Computed values

[r²SCAN+D3(BJ)] 3R-niobium(IV) sulfide (space group R3m), +1% biaxial strain in the (0001) plane: DOS within ~0.2 eV of E_F = 0.971 states/eV per atom, ⟨v_F⟩ = 2.077 10⁵ m/s, strain-induced change in total energy = 3.180 meV/atom, avg. in-plane stress (+ = tension) = 2.468 GPa
[PET-OMAD-S (machine-learned potential)] InAlTe2 (space group I4/mcm): Voigt–Reuss–Hill shear modulus = 16.35 GPa, Hill-averaged Young's modulus = 40.65 GPa, Hill-averaged Poisson ratio = 0.243, isotropic aggregate V_P = 2.907 km s⁻¹, aggregate shear-wave velocity V_S = 1.693 km s⁻¹, Debye temperature from elastic constants = 182.2 K
[PBEsol] rhombohedral LaNiZnGe (space group R3m): electrical resistivity at 300 K = 50 micro-ohm cm
[BEEF-vdW] BaY2O4 (space group Fd-3m): cell volume per atom = 18 A^3/atom
[TASK] SiGe (space group P-6m2): theoretical minimum direct energy gap = 1.261 eV
[HSEsol] rhombohedral Sr2CuZn (space group R3m), +1.2% uniaxial strain along [11-20]: DOS within ~0.2 eV of E_F = 0.573 states/eV per atom, ⟨v_F⟩ = 5.964 10⁵ m/s
[r²SCANh+SOC] hexagonal barium gallate (space group P6322): theoretical electronic band gap = 4.5 eV
[PBEsol] HgSb2Te2Cl2 (space group C2/m): average electron effective mass = 0.11 m0
[HISS] orthorhombic NbW3 (space group Immm): lowest Γ-point phonon frequency excluding acoustic modes (imaginary reported as negative) = 165.2 cm^-1
[HSE06] tetragonal SrRuP (space group P4/nmm), -1.6% biaxial strain in the (001) plane: lowest Γ-point phonon frequency excluding acoustic modes (imaginary reported as negative) = 83.11 cm^-1
[HSE06] tetragonal CaZr2Pt3 (space group P4/mmm): theoretical electronic band gap = 0.0 eV
[LDA] monoclinic BaBi2O4 (space group C2/m), +2.4% biaxial strain in the (100) plane: strain-induced change in total energy = 4.667 meV/atom, avg. in-plane stress (+ = tension) = 1.720 GPa
[PBEsol] rhombohedral Cd4Hg3S6Se (space group R3m), at 1 GPa: cell volume per atom = 25 A^3/atom
[r²SCAN+D3(BJ)] orthorhombic ordered Sn0.5Ge0.5 (space group Pmna), +2% uniaxial strain along [010], other dimensions held: DOS within ~0.2 eV of E_F = 0.074 states/eV per atom, strain-induced change in total energy = 3.618 meV/atom, uniaxial normal stress (compression negative) = 1.960 GPa
[r²SCANh] tetragonal MgAg2GeTe4 (space group I-42m): cell volume per atom = 32 A^3/atom
[r²SCAN] Sc2InAlN4 (space group Cmmm): cell volume per atom = 11 A^3/atom